DD-r²SCANH predicts that Cs2PtCl2Br2 (Pmm2) has a calculated band gap of 5.4 eV. r²SCAN0 predicts that Cu2Se (Pn-3m) has a calculated band gap of 3.8 eV. In experiments on Cu2Se (phase not stated), the band gap is 1.4 eV (300 K, indirect). TASK predicts that ordered Sn0.5Ge0.25Si0.25 (R3m) (-3% biaxial strain in the (0001) plane) has a calculated band gap of 0.5 eV. DD-RSH-CAM predicts that hexagonal La2O3 (+1.5% uniaxial strain along [11-20]) has a calculated band gap of 6.4 eV. Experimentally, unstrained La2O3 (P-3m1) has a band gap of 5.4 eV.